Simulation summary

Compound; Space group; Case; Method; Remark; Result
ordered GeSe0.25S0.75; P-1; Li replacing Ge (Li_Ge); the study of a defect (r2SCAN+rVV10, against HSE06's band edges); -; defect's formation energy in mid-gap, under the growth that favours it 0.13 eV
titanium germanide Ti3Ge; I-4; -; linear response in LDA; -; largest Stoner factor 0.69
rubidium lanthanum tungsten oxide RbLaW2O8; C2/m; -; HSE06; -; net magnetic moment 0.00 μB/atom
NaNi6Ge4; P-6m2; -; r2SCAN; -; formation energy -0.26 eV/atom
silver gallium telluride AgGaTe2; P-4m2; (113) slab; r2SCAN+rVV10; perhaps lowered by a distortion; surface energy 0.42 J/m2
Pr2VO4(AsO4); I-4m2; -; r2SCAN; -; formation energy -2.89 eV/atom
Fe4RhAl2 intermetallic; R-3m; (01-18) slab; r2SCAN; -; surface energy 2.19 J/m2
Zr2Co3Ga intermetallic; P63/mmc; (10-12) slab; RPBE; -; adsorption energy of H by RPBE -0.648 eV